[r2SCAN-L] BaLaTi₂O₅ (space group P4/mmm), neutral native La interstitial, 36-atom cell, chemical potentials of the pure elements (remark: doubtful: it includes the strain energy of another functional's geometry): defect formation energy = 8.1 eV
[rev-vdW-DF2] MgPt₉Al₂ (space group P4/mmm): density of states within about 0.4 eV of the Fermi energy = 0.652 states/eV per atom
[r2SCAN+SOC] φ-AgIn2 (space group I4/mcm), Ir substituting for In, 1 in 16: density of states within about 0.4 eV of the Fermi energy = 0.373 states/eV per atom
[SevenNet-l3i5 (machine-learned potential)] TaRuCu₂ (space group I4/mmm), substitutional Mo impurity at the Ru site, 1 out of 9: ΔE_sub = 0.5 eV
[HSE06] β-MgMoO₄: E_form = -2.3 eV atom⁻¹ [lab value: formation enthalpy -329.9 kcal/mol (298 K)]
[PBEsol] NpRu₂Si₂(100) slab (space group I4/mmm), film 4.1 angstroms in thickness: density of states within about 0.2 eV of the Fermi energy = 2.172 states/eV per atom, spin polarisation in the vicinity of the Fermi level = 72.17 %
[HSE06] Mg₂AgGeTe₄ (space group I-42m), substitutional Si impurity at the Ge site, 1 out of 5: ΔE_sub = -0.2 eV
[r²SCAN] NaLi₃Be₄Sb₄ (space group I4mm): mean atomic volume = 19 Å^3/atom